Calculated properties

We ran DFT (r2SCAN) on RbAuH2 (space group R-3m, rhombohedral) and found that its cell volume per atom is 24.9 Å³/atom.